Computed values

4H-silicon carbide (space group P6<sub>3</sub>mc, hexagonal), point defect Nb<sub>Si</sub>, 4H polytype, charge 0, spin 1/2, on the quasi-cubic site of Si, about C1 symmetry, nucleus: Si with 4 C at 1.86 to 1.90 Å, 3.22 Å from the atom with the most spin; HSE06 (remark: not fully relaxed; the isotropic part lacks core polarization); ²⁹Si Fermi contact term -36.9 MHz; A<sub>dip</sub>(²⁹Si) (A∥ = A<sub>iso</sub> + 2A_dip) -1.64 MHz